| crystal | space group | theory | shear modulus μ [GPa] | Young's modulus [GPa] | experiment |
|---|---|---|---|---|---|
| Bi8MoSb3S16Br4 | P-1 | r²SCAN+rVV10 | 27 | 67 | - |
| AgZnGaTe3 | Cc | r²SCAN+rVV10 | 19 | 51 | - |
| TlCuTe2 | I-42d | r²SCAN+rVV10 | 18 | 48 | - |
| InSe2 | C2/m | r²SCAN+rVV10 | 15 | 39 | - |
| YCuZnAs2 | P3m1 | r²SCAN+rVV10 | 34 | 91 | - |
| wurtzite LiBr | P63mc | r²SCAN+rVV10 | 7 | 19 | LiBr (NaCl structure, Fm-3m): shear modulus 15.02 GPa (polycrystal, 298 K, Voigt-Reuss-Hill average of single-crystal constants, from single-crystal elastic constants), Young's modulus 37.67 GPa (polycrystal, 298 K, Voigt-Reuss-Hill average of single-crystal constants, from single-crystal elastic constants) |
| La16MoPd15Sb32 | I-42m | r²SCAN+rVV10 | 31 | 82 | - |
| CuSb | P63/mmc | r2SCAN | 29 | 78 | - |
| TlSe-type TlInTe2 | - | r2SCAN | 13 | 33 | - |
| Ca8Mn15SnSb16 | Cm | r²SCAN+rVV10 | 19 | 50 | - |
| V4Mo2O13 | P1 | r²SCAN+U | 49 | 119 | - |
| HfZr3C4 | Pm-3m | PBEsol | 175 | 423 | - |